DFT results

With r2SCAN+rVV10, we obtain for a Mo atom (bonded to O and 4 Cl, and to N and Ta of the surface) of intact adsorbed MoOCl4 on clean (100) facet of the cubic polymorph of TaN (distorted structure) (adsorbed at a surface density of 0.65 × 10¹⁴ per cm²) (remark: the thin slab distorts; the surface is metastable, as it has a lower form; partly dissociated, with a bond stretched by over 18%; at best metastable, as a reacted form is lower) a Mo-O bond distance of 2.02 Å, a shortest Mo–Cl bond of 2.38 Å, a largest bond length d(Mo–Cl) of 2.56 Å, a Mo–N(surf) bond length of 2.22 Å, a Mo–Ta(surf) bond length of 2.74 Å and a z − z(top heavy atom of the adsorbate-free surface) of 1.6 Å.